Calculated properties

compound & symmetry & system & method & remark & substitution energy [eV] \\
\hline
tetragonal Hf3Ti3C2N4 & P4mm, no. 99 & Se_N (site 3 of 4), site fraction 1/16 & r²SCAN & doubtful & 3.48 \\
delta′-Ti2N & - & Zr_Ti, site fraction 1/20 & SevenNet-0 (machine-learned potential) & - & 0.70 \\